DFT results

[r²SCAN] monoclinic In2Al2SeS3 in C2/m: computed E_gap = 0.00 eV
[WC] rhombohedral Rh3PtCu3 in R3m: computed E_gap = 0.00 eV
[optB88-vdW] tetragonal VNi7Ge2 in I4/mmm, at 2 GPa: density of electronic states g(E) within roughly 0.2 eV on either side of the Fermi level = 0.464 states/eV per atom
[MACE-MPA-0 (machine-learned potential)] Sc2AsSb in Imma: bulk modulus B = 72 GPa
[HISS] ScMn2 in Fd-3m, on the lattice of ScOs2: computed E_gap = 0.00 eV
[GGA-PBEsol] orthorhombic Ti2OF5 in Imm2: formation energy = -3.33 eV atom⁻¹
[LDA (VWN)] hexagonal cadmium sulfide, (10-10) in-plane biaxial strain of +2%: computed E_gap = 0.79 eV; vs expt.: unstrained CdS (greenockite, P63mc): band gap 2.4 eV
[HSE] orthorhombic La2Co2PbGe3Si2 in Iba2: computed E_gap = 0.00 eV